PtIn [C2/m], (40-1) surface by r2SCAN → surface energy 1.15 J/m²
InTb5Zn4 [#123], (001) face by r2SCAN → surface energy 1.29 J/m²
S4Sc2Zn [#227], (310) face by r2SCAN → surface energy 0.78 J/m²
AlPt6Ta [#123], (001) face by r2SCAN → surface energy 2.13 J/m²
Co2IrSc5 [#140], (102) face by r2SCAN → surface energy 1.41 J/m²
Y3Mg2Pd3 [Cmcm], (023) surface by r2SCAN → surface energy 1.03 J/m²
NiAs-type ScTe [P63/mmc], (20-21) surface by r2SCAN+rVV10 → surface energy 0.91 J/m²
Eu3InO [#221], (110) face by r2SCAN+rVV10 → surface energy 0.99 J/m²
CuInTi2 [#123], (101) face by r2SCAN+rVV10 → surface energy 1.78 J/m²
AlN2Zr4 [#63], (110) face by r2SCAN → surface energy 1.94 J/m²
Ag2MgO4Si [#82], (123) face by r2SCAN (remark: may be polar) → surface energy 1.12 J/m²
K2SiN2 [Ibam], (100) surface by r2SCAN → surface energy 0.36 J/m²
F48GaNa8Ni8Tl7 [#149], (11-20) face by r2SCAN → surface energy 1.11 J/m²
As2SrZn2 [#62], (201) face by r2SCAN → surface energy 0.65 J/m²
As2GeIn4S [#82], (103) face by r2SCAN+rVV10 → surface energy 0.74 J/m²
FIn32P31 [#215], (211) face by r2SCAN+rVV10 (remark: perhaps lowered by a distortion) → surface energy 0.99 J/m²